Computed values

HSE06-D3//r²SCAN+rVV10 run on AlHMe2 adsorbed on α-cristobalite SiO2(101) with 2.4 OSiMe3 and 2.4 OH per nm², coverage 0.61 per nm², intact (remark: not checked against measurements; distant slab atoms move, so it may depend on the cell's size; one of several forms of this termination; counts from the monomer, though the vapour can be largely dimers) finished: Ead (negative values indicate attraction to the surface) = -1.17 eV